DFT results

With ωB97X-D3(BJ), we obtain for the homogeneous gas-phase protolytic reaction between SiH(CH3)3 and CH3OH producing Si(CH3)3(OCH3) and H2 a ΔS‡ (298 K, 1 bar, singlet path, vs. separated reactants) of -156.5 J/(mol K) and a ΔE_ZPE (singlet TS minus separated reactants) of -5.5 kJ/mol.
Calculations on the gas-phase protolysis Ga(C2H5)3 + HCOOH → Ga(C2H5)2(HCOO) + C2H6 with ωB97X-D3(BJ) yield a ΔS‡ (298 K, 1 bar, singlet path, vs. separated reactants) of -187.6 J/(mol K) and a ΔE_ZPE (singlet TS minus separated reactants) of -1.7 kJ/mol.
Calculations on the gas-phase abstraction Ru(PhEt)(chd) + OH → Ru(cyclo[C(CHCH3)CHCHCHCHCH])(chd) + H2O (PhEt: ethylbenzene, chd: 1,3-cyclohexadiene) with ωB97X-D3(BJ) yield a ΔS‡ (298 K, 1 bar, doublet path, vs. separated reactants) of -152.8 J/(mol K) and a zero-point energy correction to the activation enthalpy from separated reactants (doublet pathway) of -2.5 kJ/mol.
Calculations on the gas-phase reaction CH3CH2SH + Si(CH3)(OSiH3)3 → CH4 + Si(OSiH3)3(SCH2CH3) (second reactant: a molecular model of a methyl; surface modeled: a low-k organosilicate) with ωB97X-D3(BJ) yield a ΔS‡ (298 K, 1 bar, singlet path, vs. separated reactants) of -207.8 J/(mol K) and a ΔE_ZPE (singlet TS minus separated reactants) of 0.7 kJ/mol.
With ωB97X-D3(BJ), we obtain for the gas-phase reaction Si(CH3)3(NHSi(CH3)3) + cyclo[CH2SiH2CH2SiH2] → Si(CH3)3(CH2SiH2CH2SiH2NHSi(CH3)3) (second reactant: a molecular model of a carbosilane ring of two Si; surface modeled: a low-k organosilicate) a ΔS‡ (298 K, 1 bar, singlet path, vs. separated reactants) of -221.8 J/(mol K) and a ΔE_ZPE (singlet TS minus separated reactants) of 14.3 kJ/mol.
With ωB97X-D3(BJ), we obtain for the gas-phase reaction H2O + Si(CH3)(OSiH3)3 → CH4 + Si(OH)(OSiH3)3 (second reactant: a molecular model of a methyl; surface modeled: a low-k organosilicate) a ΔS‡ (298 K, 1 bar, singlet path, vs. separated reactants) of -173.5 J/(mol K) and a ΔE_ZPE (singlet TS minus separated reactants) of 1.4 kJ/mol.
Calculations on the gas-phase reaction NH3 + cyclo[OSiH2OSiH2OSiH2] → NH2SiH2OSiH2OSiH2OH (second reactant: a molecular model of a siloxane ring of three Si; surface modeled: silica) with ωB97X-D3(BJ) yield a ΔS‡ (298 K, 1 bar, singlet path, vs. separated reactants) of -140.7 J/(mol K) and a ΔE_ZPE (singlet TS minus separated reactants) of 4.0 kJ/mol.
Calculations on the gas-phase protolysis WH2Cp2 + N2H4 → WH(NH2NH)Cp2 + H2 with ωB97X-D3(BJ) yield a ΔS‡ (298 K, 1 bar, singlet path, vs. separated reactants) of -164.1 J/(mol K) and a ΔE_ZPE (singlet TS minus separated reactants) of -6.6 kJ/mol.